r²SCAN gives RhSrAs2 in Imm2, No. 44 a field gradient Vzz (Sr) of -2.62 ×10²¹ V/m², a field gradient's asymmetry (Sr) of 0.08, a quadrupole coupling size (Sr) of 19.4 MHz, a highest NQR line (Sr) of 3.22 MHz, a field gradient Vzz (Rh) of 1.01 ×10²¹ V/m² and a field gradient's asymmetry (Rh) of 0.01. r²SCAN predicts that HfNiSi3 in Cmmm has a field gradient Vzz (Hf) of -3.50 ×10²¹ V/m², a field gradient's asymmetry (Hf) of 0.18, a quadrupole coupling size (Hf) of 285 MHz, a highest NQR line (Hf) of 60.8 MHz, a field gradient Vzz (Ni) of 1.28 ×10²¹ V/m² and a field gradient's asymmetry (Ni) of 0.18. r²SCAN gives TiZrSbP in P-3m1, No. 164 a field gradient Vzz (Zr) of -1.29 ×10²¹ V/m², a field gradient's asymmetry (Zr) of 0.00, a quadrupole coupling size (Zr) of 5.48 MHz, a highest NQR line (Zr) of 1.64 MHz, a field gradient Vzz (Ti) of -1.01 ×10²¹ V/m² and a field gradient's asymmetry (Ti) of 0.00. r²SCAN predicts that Ru2CoTa3 in Cmmm, No. 65 has a field gradient Vzz (Co) of 1.11 ×10²¹ V/m², a field gradient's asymmetry (Co) of 0.02, a quadrupole coupling size (Co) of 11.3 MHz and a highest NQR line (Co) of 2.42 MHz. r²SCAN predicts that Ga4Ir4Mg3 in Immm, No. 71 has a field gradient Vzz (Ga) of -12.7 ×10²¹ V/m², a field gradient's asymmetry (Ga) of 0.03, a quadrupole coupling size (Ga) of 52.6 MHz and a highest NQR line (Ga) of 26.3 MHz. r2SCAN+rVV10 gives K8HI4Cl3 in R-3m, No. 166 a field gradient Vzz (H) of -0.015 ×10²¹ V/m², a field gradient's asymmetry (H) of 0.00, a quadrupole coupling size (H) of 0.0011 MHz, a highest NQR line (H) of 0.0008 MHz, a field gradient Vzz (Cl) of -1.36 ×10²¹ V/m² and a field gradient's asymmetry (Cl) of 0.29. r²SCAN predicts that InRh4Nb3 in Pmma, No. 51 has a field gradient Vzz (In) of 2.87 ×10²¹ V/m², a field gradient's asymmetry (In) of 0.29, a quadrupole coupling size (In) of 53.6 MHz and a highest NQR line (In) of 8.88 MHz. r²SCAN gives Mg2CoNiGe2 in Ibam a field gradient Vzz (Mg) of -0.91 ×10²¹ V/m², a field gradient's asymmetry (Mg) of 0.07, a quadrupole coupling size (Mg) of 4.39 MHz, a highest NQR line (Mg) of 1.32 MHz, a field gradient Vzz (Co) of -0.31 ×10²¹ V/m² and a field gradient's asymmetry (Co) of 0.21. r²SCAN gives Zn2IrMgBa in P4/mmm, No. 123 a field gradient Vzz (Ba) of -1.73 ×10²¹ V/m², a field gradient's asymmetry (Ba) of 0.00, a quadrupole coupling size (Ba) of 9.86 MHz, a highest NQR line (Ba) of 4.93 MHz, a field gradient Vzz (Mg) of -4.63 ×10²¹ V/m² and a field gradient's asymmetry (Mg) of 0.00. r²SCAN gives Zn3Au2Ag in Cmmm, No. 65 a field gradient Vzz (Ag) of 1.66 ×10²¹ V/m² and a field gradient's asymmetry (Ag) of 0.53. r2SCAN+rVV10 predicts that C14H10Ag2N2O9 in C2/c, No. 15 has a field gradient Vzz (N) of -2.39 ×10²¹ V/m², a field gradient's asymmetry (N) of 0.07, a quadrupole coupling size (N) of 1.18 MHz and a highest NQR line (N) of 0.907 MHz. r2SCAN+rVV10 predicts that Rb6TeI2Br2 in C2/m, No. 12 has a field gradient Vzz (Br) of 1.42 ×10²¹ V/m², a field gradient's asymmetry (Br) of 0.46, a quadrupole coupling size (Br) of 10.6 MHz and a highest NQR line (Br) of 5.49 MHz.